Computed values

MACE-MPA-0 (machine-learned potential) run on Y3Ir2Pd (space group P4/mmm, No. 123) finished: elastic constant C44 = 41.63 GPa, Poisson's ratio (Hill average) = 0.361, longitudinal speed of sound in a polycrystal = 3.950 km/s, transverse speed of sound in a polycrystal = 1.840 km/s, elastic Debye temperature = 224.3 K
SevenNet-l3i5 (machine-learned potential) run on Ag2ZnSiO4 (space group I-4) finished: elastic constant C44 = 6.96 GPa, Poisson's ratio (Hill average) = 0.449, longitudinal speed of sound in a polycrystal = 4.471 km/s, transverse speed of sound in a polycrystal = 1.357 km/s, elastic Debye temperature = 193.3 K
PET-MAD-S 1.6 (machine-learned potential) run on BaZnGa3 (space group I-4m2, No. 119) finished: elastic constant C44 = 42.91 GPa, Poisson's ratio (Hill average) = 0.218, longitudinal speed of sound in a polycrystal = 3.903 km/s, transverse speed of sound in a polycrystal = 2.343 km/s, elastic Debye temperature = 275.6 K
SevenNet-l3i5 (machine-learned potential) run on Mn3SnGe2 (space group P6/mmm, No. 191) finished: elastic constant C44 = 58.85 GPa, Poisson's ratio (Hill average) = 0.214, longitudinal speed of sound in a polycrystal = 4.653 km/s, transverse speed of sound in a polycrystal = 2.806 km/s, elastic Debye temperature = 364.2 K
MACE-MPA-0 (machine-learned potential) run on Gd3NiAg2 (space group P4/mmm, No. 123) finished: elastic constant C44 = 23.56 GPa, Poisson's ratio (Hill average) = 0.332, longitudinal speed of sound in a polycrystal = 3.317 km/s, transverse speed of sound in a polycrystal = 1.662 km/s, elastic Debye temperature = 194.4 K
DFT-LDA run on Pb6S5Se (space group P-3m1, No. 164) finished: elastic constant C44 = 56.16 GPa, Poisson's ratio (Hill average) = 0.262, longitudinal speed of sound in a polycrystal = 3.683 km/s, transverse speed of sound in a polycrystal = 2.092 km/s, elastic Debye temperature = 237.2 K
PET-OMat-S+D3(BJ) (machine-learned potential) run on Ga3AlAs3Sb (space group R3m, No. 160) finished: elastic constant C44 = 31.37 GPa, Poisson's ratio (Hill average) = 0.257, Vickers hardness (empirical estimate) = 5.428 GPa, longitudinal speed of sound in a polycrystal = 4.701 km/s, transverse speed of sound in a polycrystal = 2.690 km/s, elastic Debye temperature = 307.0 K
PET-MAD-S 1.6 (machine-learned potential) run on Ti3ZnC2 MAX phase finished: elastic constant C44 = 76.10 GPa, Poisson's ratio (Hill average) = 0.254, longitudinal speed of sound in a polycrystal = 7.122 km/s, transverse speed of sound in a polycrystal = 4.091 km/s, elastic Debye temperature = 583.5 K
PET-OMat-S (machine-learned potential) run on Ti2MoNi (space group P4/mmm, No. 123) finished: elastic constant C44 = 24.72 GPa, Poisson's ratio (Hill average) = 0.383, longitudinal speed of sound in a polycrystal = 5.461 km/s, transverse speed of sound in a polycrystal = 2.378 km/s, elastic Debye temperature = 326.1 K
GGA-PBEsol run on pilsenite (Bi4Te3) finished: elastic constant C44 = 35.06 GPa, Poisson's ratio (Hill average) = 0.265, longitudinal speed of sound in a polycrystal = 2.884 km/s, transverse speed of sound in a polycrystal = 1.632 km/s, elastic Debye temperature = 167.2 K
PET-OMat-S (machine-learned potential) run on Ge2SnS2Se (space group P3m1) finished: elastic constant C44 = 27.53 GPa, Poisson's ratio (Hill average) = 0.265, longitudinal speed of sound in a polycrystal = 3.543 km/s, transverse speed of sound in a polycrystal = 2.004 km/s, elastic Debye temperature = 231.7 K
PET-OMat-S (machine-learned potential) run on Hg7S4Te3 (space group R3m, No. 160) finished: elastic constant C44 = 12.59 GPa, Poisson's ratio (Hill average) = 0.341, longitudinal speed of sound in a polycrystal = 2.821 km/s, transverse speed of sound in a polycrystal = 1.385 km/s, elastic Debye temperature = 147.3 K
MACE-MPA-0 (machine-learned potential) run on TaIrRhIn (space group I-4m2, No. 119) finished: elastic constant C44 = 102.0 GPa, Poisson's ratio (Hill average) = 0.328, longitudinal speed of sound in a polycrystal = 4.930 km/s, transverse speed of sound in a polycrystal = 2.496 km/s, elastic Debye temperature = 328.7 K
GGA-PBEsol run on BeInAlTe4 (space group I-4, No. 82) finished: elastic constant C44 = 28.70 GPa, highest zone-centre vibration of the computed cell = 444.8 cm⁻¹, Poisson's ratio (Hill average) = 0.258, longitudinal speed of sound in a polycrystal = 3.447 km/s, transverse speed of sound in a polycrystal = 1.968 km/s, elastic Debye temperature = 209.6 K
PET-MAD-S 1.6 (machine-learned potential) run on Ti3MoGe2 (space group P4/mmm) finished: elastic constant C44 = 22.13 GPa, Poisson's ratio (Hill average) = 0.403
SevenNet-0 (machine-learned potential) run on MgLaAu2Zn2 (space group P-3m1, No. 164) finished: elastic constant C44 = 9.71 GPa, Poisson's ratio (Hill average) = 0.402
PET-OMAD-S (machine-learned potential) run on MgRhCu2 (space group I-4m2, No. 119) finished: elastic constant C44 = 80.30 GPa, Poisson's ratio (Hill average) = 0.342, longitudinal speed of sound in a polycrystal = 4.988 km/s, transverse speed of sound in a polycrystal = 2.447 km/s, elastic Debye temperature = 346.7 K
DFT-LDA run on In2GeS (space group I-42d, No. 122) finished: elastic constant C44 = 30.76 GPa, highest zone-centre vibration of the computed cell = 251.9 cm⁻¹, Poisson's ratio (Hill average) = 0.319, longitudinal speed of sound in a polycrystal = 4.023 km/s, transverse speed of sound in a polycrystal = 2.076 km/s, elastic Debye temperature = 231.6 K
SevenNet-l3i5 (machine-learned potential) run on Co2Mn3O8 (space group P63mc, No. 186) (remark: not the ground state) finished: elastic constant C44 = 26.83 GPa, highest zone-centre vibration of the computed cell = 627.9 cm⁻¹, Poisson's ratio (Hill average) = 0.349, longitudinal speed of sound in a polycrystal = 5.950 km/s, transverse speed of sound in a polycrystal = 2.867 km/s, elastic Debye temperature = 435.7 K
PET-OMat-S (machine-learned potential) run on Ca4SnAs (space group P4/mmm, No. 123) finished: elastic constant C44 = 18.22 GPa, Poisson's ratio (Hill average) = 0.207, longitudinal speed of sound in a polycrystal = 4.612 km/s, transverse speed of sound in a polycrystal = 2.803 km/s, elastic Debye temperature = 289.2 K
PET-OMat-S (machine-learned potential) run on Ti6Mn4CoPd (space group I4/mmm, No. 139) finished: elastic constant C44 = 45.32 GPa, Poisson's ratio (Hill average) = 0.342, longitudinal speed of sound in a polycrystal = 6.035 km/s, transverse speed of sound in a polycrystal = 2.959 km/s, elastic Debye temperature = 414.3 K
PET-OMat-S (machine-learned potential) run on MgCuNi2C (space group P4/mmm, No. 123) finished: elastic constant C44 = 39.69 GPa, Poisson's ratio (Hill average) = 0.331, longitudinal speed of sound in a polycrystal = 6.182 km/s, transverse speed of sound in a polycrystal = 3.106 km/s, elastic Debye temperature = 461.1 K
SevenNet-l3i5 (machine-learned potential) run on BaPtZn (space group P63/mmc) finished: elastic constant C44 = 19.04 GPa, Poisson's ratio (Hill average) = 0.389, longitudinal speed of sound in a polycrystal = 2.942 km/s, transverse speed of sound in a polycrystal = 1.254 km/s, elastic Debye temperature = 141.3 K
PET-OMat-S+D3(BJ) (machine-learned potential) run on Ga2Al3Bi5 (space group I-4m2) finished: elastic constant C44 = 27.57 GPa, Poisson's ratio (Hill average) = 0.287, longitudinal speed of sound in a polycrystal = 3.258 km/s, transverse speed of sound in a polycrystal = 1.779 km/s, elastic Debye temperature = 185.4 K